DFT results

r2SCAN+rVV10 predicts that monoclinic Hg3TeI4 in #9 has a B0 of 15 GPa.
G0W0@r2SCAN (with r2SCAN's spin-orbit coupling added) predicts that orthorhombic Cs2ZnSe2 (cesium zinc selenide) in #72 has a calculated lowest direct energy gap at the G0W0 level including spin–orbit interaction of 3.94 eV and a calculated ΔEg (direct minus fundamental, SOC-corrected G0W0) of 0.06 eV.
In experiments on ScS (Fm-3m), the density is 3.66 g/cm³ (NaCl type, 298 K). r2SCAN+rVV10 predicts that rock-salt scandium monosulfide in #225 has a mass density of 3.65 g/cm³, an energy above the lowest-energy combination of other phases of 14 meV per atom, a cohesive energy of 5.80 eV per atom and a DOS at EF of 0.50 per eV per atom.
DFT-r2SCAN predicts that TbGeO3Cl in C2/m has a formation enthalpy of -2.62 eV per atom.